Computed values

| formula | system | functional | remark | result |
|---|---|---|---|---|
| amorphous Al2O3 with 7.2 OH/nm² | reaction O-H* + MoCp2H2 → O-MoH2(C5H5)* + CpH (MoCp2H2 = bis(cyclopentadienyl)dihydridomolybdenum) at a full inhibitor layer of aniline (bound by aniline + OH* → C6H6N* + H2O; 4.5 per nm²), A = 1.11 nm², P = 10 Pa | transition-state theory on HSE06-D3(BJ)//r2SCAN+rVV10 | not checked against measurements; from a constrained structure, not a true saddle; one patch of a glass that a learned potential made; the final products' energy is unknown; the slab has a lower form; with estimated vibrations | log10 of the net rate per site in s⁻¹, ignoring competing reactions (150 °C) -85.2; log10 of the net rate per site in s⁻¹, ignoring competing reactions (250 °C) -69.1; log10 of the net rate per site in s⁻¹, ignoring competing reactions (350 °C) -58.1 |
| amorphous SiO2 with 4.1 OH/nm² | reaction O-[C3H9Si]* + Zr(NMe2)4 → O-Zr(NMe2)3* + [C3H9Si]NMe2 (Zr(NMe2)4 = tetrakis(dimethylamido)zirconium) at a full inhibitor layer of (dimethylamino)trimethylsilane (bound by SiMe3(NMe2) + H* → SiC3H9* + C2H7N; 2.8 per nm²), less one molecule per cell,, A = 1.45 nm², P = 10 Pa | transition-state theory on optB88-vdW//r2SCAN+rVV10 | not checked against measurements; one patch of a glass that a learned potential made; the slab has a lower form; with estimated vibrations | log10 of the net rate per site in s⁻¹, ignoring competing reactions (150 °C) -21.9; log10 of the net rate per site in s⁻¹, ignoring competing reactions (250 °C) -18.8; log10 of the net rate per site in s⁻¹, ignoring competing reactions (350 °C) -16.6 |
| bare (111) face of copper | reaction phenol → OPh* + H* (by O-H scission), A = 0.88 nm², P = 10 Pa | transition-state theory on optB88-vdW//r2SCAN+rVV10 | r2SCAN+rVV10 missed its lab check on sticking probabilities; assumes that the H is carried off | log10 of the net rate per site in s⁻¹, ignoring competing reactions (150 °C) -1.5; log10 of the net rate per site in s⁻¹, ignoring competing reactions (250 °C) -1.3; log10 of the net rate per site in s⁻¹, ignoring competing reactions (350 °C) -1.1; log10 of the net rate per site in s⁻¹, ignoring competing reactions (450 °C) -0.9 |
| amorphous Si3N4 surface with 4.3 NH2 nm⁻² and 4.3 NH nm⁻² | reaction N-H* + Hf(MeCp)2Me(OMe) → N-Hf(MeCp)2Me* + MeOH (Hf(MeCp)2Me(OMe) = methoxo(methyl)bis(methylcyclopentadienyl)hafnium) at a full inhibitor layer of acetic acid (bound by AcOH + NH2* → C2H3O2* + NH3; 4.3 per nm²), less one molecule per cell,, A = 1.16 nm², P = 10 Pa | transition-state theory on optB88-vdW//r2SCAN+rVV10 | not checked against measurements; a spectator ligand has slipped on or left its metal; its edge-sharing tetrahedra may be unusually reactive; one patch of a glass that a learned potential made; the slab has a lower form; with estimated vibrations | log10 of the net rate per site in s⁻¹, ignoring competing reactions (150 °C) -19.1; log10 of the net rate per site in s⁻¹, ignoring competing reactions (250 °C) -16.2; log10 of the net rate per site in s⁻¹, ignoring competing reactions (350 °C) -14.4 |
| bare (110) face of tungsten | reaction MoOF4 → MoF4* + O* at a full inhibitor layer of aniline (bound by aniline → C6H6N* + ½ H2; 2.0 per nm²), less one molecule per cell,, A = 1.48 nm², P = 10 Pa | transition-state theory on optB88-vdW//r2SCAN+rVV10 | not checked against measurements; with estimated vibrations | log10 of the net rate per site in s⁻¹, ignoring competing reactions (250 °C) 4.2; log10 of the net rate per site in s⁻¹, ignoring competing reactions (400 °C) 4.1; log10 of the net rate per site in s⁻¹, ignoring competing reactions (550 °C) 3.9 |
| amorphous TiO2 with 4.1 OH/nm² | reaction O-H* + HfCl4 → O-HfCl3* + HCl, A = 1.46 nm², P = 10 Pa | transition-state theory on ωB97M-V//r2SCAN+rVV10 | r2SCAN+rVV10 missed its lab check on sticking probabilities; one patch of a glass that a learned potential made; with estimated vibrations | log10 of the net rate per site in s⁻¹, ignoring competing reactions (150 °C) 4.1; log10 of the net rate per site in s⁻¹, ignoring competing reactions (250 °C) 4.1; log10 of the net rate per site in s⁻¹, ignoring competing reactions (350 °C) 4.1; log10 of the net rate per site in s⁻¹, ignoring competing reactions (450 °C) 4.0 |
| bare Mo(110) | reaction [C5H7O2]* + Ru(tmm)(CO)3 → [C5H7O2]Ru(tmm)(CO)2* + CO (Ru(tmm)(CO)3 = tricarbonyl(trimethylenemethane)ruthenium) at a full inhibitor layer of acetylacetone (enol) (bound by Hacac → C5H7O2* + ½ H2; 3.3 per nm²), 1.54 nm² cell, gas at 10 Pa | transition-state theory on r2SCAN+rVV10 | not checked against measurements; a higher saddle may lie on the way; an unconfirmed saddle; with estimated vibrations | log10 of the net rate per site in s⁻¹, ignoring competing reactions (150 °C) -30.6; log10 of the net rate per site in s⁻¹, ignoring competing reactions (250 °C) -25.3; log10 of the net rate per site in s⁻¹, ignoring competing reactions (350 °C) -21.7 |
| amorphous HfO2 with 6.7 OH per nm² | reaction Hf(NMe2)4 → HfC8H24N4(H)* (in which the surface's O-H bond parts, with what it took from the surface in brackets; Hf(NMe2)4 = tetrakis(dimethylamido)hafnium) at a full inhibitor layer of trichloro(propyl)silane (bound by Si(nPr)Cl3 + H* → SiC3H7Cl2* + HCl; 2.5 per nm²), 1.19 nm² cell, gas at 10 Pa | transition-state theory on r2SCAN+rVV10 | not checked against measurements; one patch of a glass that a learned potential made; the product can fall back, so it assumes a further step that takes 1 s; with estimated vibrations | log10 of the net rate per site in s⁻¹, ignoring competing reactions (150 °C) -16.0; log10 of the net rate per site in s⁻¹, ignoring competing reactions (250 °C) -16.9; log10 of the net rate per site in s⁻¹, ignoring competing reactions (350 °C) -17.5 |
| bare Ru(0001) | reaction Hf(OtBu)4 → Hf(OtBu)3* + OtBu* (Hf(OtBu)4 = tetrakis(tert-butoxo)hafnium) at a full inhibitor layer of acetylacetone (enol) (bound by Hacac → C5H7O2* + ½ H2; 2.5 per nm²), 1.57 nm² cell, gas at 10 Pa | transition-state theory on optB88-vdW//r2SCAN+rVV10 | not checked against measurements; an unconfirmed saddle; the inhibitors move aside, over an unknown barrier; the product can fall back, so it assumes a further step that takes 1 s; with estimated vibrations | log10 of the net rate per site in s⁻¹, ignoring competing reactions (150 °C) -18.2; log10 of the net rate per site in s⁻¹, ignoring competing reactions (250 °C) -15.9; log10 of the net rate per site in s⁻¹, ignoring competing reactions (350 °C) -15.9 |
| amorphous Ta2O5 with 4.7 OH/nm² | reaction O-[C5H13O2Si]* + Ru(EtCp)2 → O-Ru(EtCp)* + [C5H13O2Si]EtCp (Ru(EtCp)2 = bis(ethylcyclopentadienyl)ruthenium) at a full inhibitor layer of trimethoxy(propyl)silane (bound by Si(nPr)(OMe)3 + H* → SiC5H13O2* + CH4O; 1.6 per nm²), less one molecule per cell,, A = 1.27 nm², P = 10 Pa | transition-state theory on r2SCAN+rVV10 | not checked against measurements; from a constrained structure, not a true saddle; one patch of a glass that a learned potential made; the final products' energy is unknown; the slab has a lower form; with estimated vibrations | log10 of the net rate per site in s⁻¹, ignoring competing reactions (150 °C) -54.0; log10 of the net rate per site in s⁻¹, ignoring competing reactions (250 °C) -44.1; log10 of the net rate per site in s⁻¹, ignoring competing reactions (350 °C) -37.4 |
| disordered RuO2 layer on Ru(0001), with 3.8 OH per nm² (a model of ruthenium's native oxide) | reaction [C2H3O2]* + HfCl4 → Cl* + [C2H3O2]HfCl3* at a full inhibitor layer of acetic acid (bound by AcOH + OH* → C2H3O2* + H2O; 3.8 per nm²), less one molecule per cell,, 1.57 nm² cell, gas at 10 Pa | transition-state theory on r2SCAN+rVV10 | not checked against measurements; one patch of a glass that a learned potential made; the product can fall back, so it assumes a further step that takes 1 s; the reference layer relaxed to a lower form; with estimated vibrations | log10 of the net rate per site in s⁻¹, ignoring competing reactions (150 °C) -1.3; log10 of the net rate per site in s⁻¹, ignoring competing reactions (250 °C) -1.1; log10 of the net rate per site in s⁻¹, ignoring competing reactions (350 °C) -1.4 |
| Cl-capped silicon (100)-(2×1) surface, one Cl on each atom of the dimers | reaction Cl* + B2H6 → H* + B2H5Cl, A = 1.18 nm², P = 10 Pa | transition-state theory on optB88-vdW//r2SCAN+rVV10 | r2SCAN+rVV10 missed its lab check on sticking probabilities | log10 of the net rate per site in s⁻¹, ignoring competing reactions (150 °C) -18.0; log10 of the net rate per site in s⁻¹, ignoring competing reactions (250 °C) -14.3; log10 of the net rate per site in s⁻¹, ignoring competing reactions (350 °C) -11.7; log10 of the net rate per site in s⁻¹, ignoring competing reactions (450 °C) -9.9 |